Formula, Symmetry, Theory, Remark, Result
In2NSb, #156, PBE+D3, doubtful, mean Fermi velocity 4.524 10⁵ m/s
NaAs, #123, DFT (PBE), doubtful, mean Fermi velocity 9.879 10⁵ m/s
L12 Ga3Lu, -, DFT (PBEsol), doubtful, mean Fermi velocity 7.227 10⁵ m/s
CrTiSb2, #164, AM05, -, mean Fermi velocity 2.267 10⁵ m/s; largest spin moment on one atom 2.378 μB